Calculated properties

| Formula | Symmetry | Case | Theory | DOS near E_F (about ±0.2 eV) [states/eV per atom] | Mean in-plane stress σ_∥ (positive = tensile) [GPa] |
|---|---|---|---|---|---|
| PbGeSi | P-3m1 | +1.2% biaxial strain in the (0001) plane | DFT (PBEsol) | 0.513 | 0.762 |
| CuNiLa2Ge2 | P-6m2 | +2% biaxial strain in the (0001) plane | DFT (PBEsol) | 0.906 | 2.594 |